DFT results

BEEF-vdW on rev-vdW-DF2 geometries gives an ordered monolayer of the carboxylic acid C11H5F17O2 (R-COOH → RCOO* + H*, R = 1H,1H,2H,2H-perfluorodecyl, H* on a surface anion) on clean rutile GeO$_{2}$(110) (molecular coverage 3.74 nm⁻², 2 per periodic cell) (remark: not checked against measurements; sensitive to the slab's thickness) a reaction energy per molecule (from the uncoated surface and the gas, negative if favourable) of -2.09 eV.
BEEF-vdW on rev-vdW-DF2 geometries gives an ordered monolayer of the alkyne C14H26 (R-C≡CH → RCC* + ½ H2, R = dodecyl) on clean Pt(111) (molecular coverage 3.75 nm⁻², 1 per periodic cell) (remark: not checked against measurements) a reaction energy per molecule (from the uncoated surface and the gas, negative if favourable) of -1.54 eV and a work function of the uncoated surface of 5.92 eV.